Calculated properties

formula; space group; method; E_f [eV atom⁻¹]
tetragonal SrPbTe2; I41/amd; r2SCAN+rVV10; -1.25
Cs3Na2Ti8O18; Cm; r²SCAN; -2.99
monoclinic V5Te6; C2/m; r2SCAN+rVV10; -0.57
hexagonal Ba2RuSn3; P-62m; r²SCAN; -0.41
Al2Si34C35O; Pm; r²SCAN; -0.34
triclinic Al7Te8I5; P1; r2SCAN+rVV10; -0.60
trigonal Mg6O5(O2); P-3m1; r²SCAN; -2.68
YTiGe; P4/nmm; r²SCAN; -0.82